DFT results

V_O with NH added near the GeO2/Ge(001) interface, 0.4 Å deep in a-GeO2, measured from interface 1 by HISS (remark: one site in one model; not checked against measurements) → passivation reaction energy (negative = exothermic) with N2 and H2 molecules as reservoirs, E_F at mid-gap of Ge -1.53 eV, passivation reaction energy (negative if exothermic) from NH3, releasing H2, Fermi level at mid-gap of Ge -0.30 eV
V_O+NH defect near the interface of monoclinic-phase HfO2(001) on amorphous SiO2, at a depth of 0.2 Å in monoclinic HfO2 from interface 1 by HSE06 hybrid DFT (remark: one site in one model; the defect moves or rebonds away from this site; not checked against measurements) → passivation reaction energy (negative if exothermic) exchanging atoms with N2 molecules and H2 molecules (Fermi level at mid-gap of monoclinic HfO2) 0.23 eV, passivation reaction energy (negative if exothermic) from NH3, releasing H2 (Fermi level at mid-gap of monoclinic HfO2) 1.35 eV
V_O+NH defect near the interface of orthorhombic-phase Hf0.5Zr0.5O2(100) on amorphous Al2O3, 0.0 Å deep in a-Al2O3, measured from interface 1 by r2SCAN meta-GGA (remark: one site in one model; a lower structure may be missing; not checked against measurements) → passivation reaction energy (negative if exothermic) exchanging atoms with N2 molecules and H2 molecules (Fermi level at mid-gap of orthorhombic Hf0.5Zr0.5O2) -0.56 eV, passivation reaction energy (negative if exothermic) from NH3, releasing H2 (Fermi level at mid-gap of orthorhombic Hf0.5Zr0.5O2) 0.43 eV